clean (0001) surface of ruthenium, reaction HfCl4 → HfCl3* + Cl* at a full inhibitor layer of methanethiol (bound by MeSH → CH3S* + ½ H2; 6.3 per nm²), 1.57 nm² periodic slab model
functional: r2SCAN+rVV10
remark: an unconfirmed saddle
Bader partial charge on the reacting Ru atom in the transition-state structure: 0.12 e
Bader partial charge on the reacting Hf atom in the transition-state structure: 2.34 e
Bader partial charge on the reacting Cl atom in the transition-state structure: -0.57 e